Computed values

DFT (r2SCAN) predicts that an O atom (bonded to 3 In; 2.21 Å from the defect) at interstitial H (charge +1; as a hydroxyl; nearest metals Zn at 2.4 Å, In at 2.6 Å, In at 2.7 Å, In at 2.8 Å and In at 2.8 Å) in a-InGaZnO$_{4}$ cooled at a rate of 3 × 10¹² K/s (remark: such values missed their lab check; a learned potential made the glass) has a NQCC C_Q for ¹⁷O of 4.26 MHz and an electric field gradient asymmetry parameter of 0.31.
optB88-vdW//rev-vdW-DF2 predicts that CH$_{3}$NCH$_{2}$* → CH$_{3}$NCH* + H* on the Al-terminated Al$_{3}$Ti(110) surface (remark: the same calculation in rev-vdW-DF2 missed its lab check) has a forward activation barrier from the adsorbed reactant of 0.57 eV and a TS energy vs. gas-phase reactant of -0.86 eV.
LDA on rescaled PBEsol geometries gives the (5 4 -3) surface plane of molybdenum disilicide (MoSi$_{2}$) (C11b structure, unreconstructed, vicinal to (110)) (remark: not checked against measurements) a work function of 4.39 eV.
ωB97M-V/C-PCM//B3LYP-D4 predicts that the aqueous-phase oxidation of SiF$_{3}$-GeH$_{3}$ (a cluster representing SiGe) at the Si-Ge bond by the HO$_{2}$⁻ ion (3 additional explicit water molecules, 1 M etchant, stepwise oxidation) (remark: this method missed its lab check; the change with temperature is unreliable; ωB97M-V's barriers for Ge and SiGe are far above those from measured etch rates) has a log10 of the pseudo-first-order Eyring rate constant per bond in s⁻¹ at 80 °C and 1 mol/L etchant of 6.5.
HSE06 on r2SCAN geometries gives In_Zn at an (a+c)-type threading mixed dislocation in hexagonal zinc oxide (ZnO) [P6$_{3}$mc, #186] (b = (1/3)⟨11-23⟩, u = [0001], gliding on (1-100), lowest-energy core of those found, linear defect density 1/(10.4 Å)) (remark: the same calculation in r2SCAN missed its lab check in Si; may not be converged with the cell's size) a defect–dislocation binding energy for q = +1, positive for attraction of 0.73 eV.
PBE0-D3(BJ) gives the gas-phase reaction Nb(NMe2)5 + HF → NbF(NMe2)4 + HNMe2 (remark: not checked against measurements; the reactants first form a complex; the barrier from the reactants' complex may be much higher) a one-step enthalpic barrier at 298 K, measured from the isolated reactants of -47.7 kJ/mol and a single-step activation entropy from isolated reactants at T = 298 K, p = 1 bar of -137 J/(mol K).
DD-PBE0 on HSE06 geometries predicts that Al on Si's site next to interstitial Cu in alpha-quartz SiO2 [P3221] (charge -1, spin 1/2, about C2 symmetry, nucleus: Cu with 2 O at 2.07 Å and 1 Si at 2.30 Å, part of the defect and with the most spin) (remark: not checked against measurements; this charge is never the stable one) has a copper-63 quadrupolar coupling constant of -36.4 MHz.
r2SCAN+rVV10 predicts that rock-salt AlN with 6.25% Zr substitution and 2.08% compensating cation vacancies (both per cation site) (zero external stress, random alloy modelled by one Al$_{44}$Zr$_{3}$N$_{48}$ SQS) (remark: the same calculation in HSE06 missed its lab check) has a theoretical band-gap energy (counting any defect levels) of 2.57 eV.
rev-vdW-DF2//r2SCAN+rVV10 gives the etch reaction Mo(s) + 3 HCOOH(g) → Mo(HCOO)3(g) + 1.5 H2(g) of bulk Mo [Im-3m] (remark: only r2SCAN+rVV10 has a lab check's verdict) an overall ΔE per removed atom of 1.07 eV.
r2SCAN+rVV10//rev-vdW-DF2 predicts that the reaction Al(N(CH3)2)(C2H5)* → Al(C2H5)* + N(CH3)2* on Al-terminated Al3Ta(110) (remark: this method puts whole depositions too far uphill) has a reaction energy at infinite separation of the adsorbed species of 0.59 eV.
r2SCAN+rVV10 with HSE06 band edges predicts that a W dopant on an As site in monoclinic arsenic selenide (As$_{2}$Se$_{3}$) [C2/m, #12] (4i Wyckoff site, 6 Se neighbours, mean distance 2.68 Å) (remark: unreliable, as a larger cell changes the relaxation energy greatly; this method missed its lab check on levels) has a relaxation energy for electron capture in charge state +3 of 0.09 eV and an average vibrational quantum for electron capture by a centre of charge +3 of 19 meV.
r2SCAN+rVV10 predicts that the band of the Ga-Cl stretch of Cl bonded to Ga (one mode per cell) at the reacting site after the step HfCl4 → HfCl3* + Cl* on bare GaAs(110) (1.4 nm² cell) (remark: not checked against measurements; the product may have lower forms) has an I$_{IR}$ per cell (E ⊥ surface) of 4.7 km/mol.